{"compound": "CoGe₂", "space_group": "P4₂/mnm", "system": "+3% biaxial strain in the (001) plane, other dimensions held", "method": "PBEsol", "density of states N(E) averaged over approximately EF ± 0.2 eV [states/eV per atom]": 0.586, "ΔE vs. the undeformed cell [meV/atom]": 25.51, "mean in-plane stress σ∥ (positive = tensile) [GPa]": 7.740}
{"compound": "CdMn₃Se₂Te₂", "space_group": "R3m", "system": "at 1.5 GPa", "method": "r2SCAN", "remark": "not the ground state", "computed band gap [eV]": 0.2}
{"compound": "Sr₃ZnS₄", "space_group": "P4/mmm", "method": "GW (G0W0 from r2SCAN)", "computed band gap [eV]": 2.6}
{"compound": "InHgO", "space_group": "Cmme", "method": "PBEsol", "mean atomic volume [Å3/atom]": 20}
{"compound": "CuAgAl₂Te₄", "space_group": "Ama2", "method": "sX-LDA", "remark": "doubtful: it includes the strain energy of another functional's geometry", "energy difference ΔE with respect to the I4̄ ordered configuration [meV/atom]": 74.38}
{"compound": "In₃AuAl₃Ge₂", "space_group": "P6̄2m", "system": "-1.2% biaxial strain in the (10-10) plane", "method": "MACE-MPA-0 (machine-learned potential)", "mean atomic volume [Å3/atom]": 21}
{"compound": "Sn₃S₂Te", "space_group": "P3̄m1", "method": "r2SCAN", "mass per unit volume [g/cm³]": 5.635, "average distance from each atom to its closest neighbor [Å]": 2.979, "cell length a [Å]": 4.245, "unit-cell edge length c [Å]": 20.69, "mean distance d_avg of the 6 nearest atoms from the Sn site [Å]": 3.000}
{"compound": "MgBeZn₄S₆", "space_group": "Cm", "system": "+1% uniaxial strain along [100]", "method": "evGW0@r2SCAN", "computed lowest direct band-gap energy E_dir [eV]": 4.405}
{"compound": "ordered InP₀.₄As₀.₄Sb₀.₂", "space_group": "C2", "method": "PBEsol", "Debye temperature (elastic) [K]": 244.0}
{"compound": "BaSrPbF6", "space_group": "Imm2", "system": "-1% uniaxial strain along [100]", "method": "HSE06", "mean atomic volume [Å3/atom]": 18}
{"compound": "YbCo₂Ga₂", "space_group": "I4/mmm", "method": "mBEEF", "mean atomic volume [Å3/atom]": 16}
{"compound": "PuTl3", "space_group": "Pm-3m", "method": "PBEsol", "enthalpy of formation [eV atom⁻¹]": -0.2}